PtGe2 (Pnnm), (010) surface, 12.4 Å film / PBEsol / surface energy γ: 1.29 J/m2